Compound & Symmetry & Method & Result \\
\hline
Al4Ga2O9 & P-3c1 & r2SCAN meta-GGA & theoretical density 4.88 g/cm3; energy relative to competing phases 14 meV/atom; cohesive energy (E_coh) 5.93 eV/atom \\
ZrHf3O & Cm & r2SCAN+rVV10 & theoretical density 11.60 g/cm3; energy relative to competing phases 59 meV/atom; cohesive energy (E_coh) 6.95 eV/atom; DOS at the Fermi level 0.53 per eV per atom \\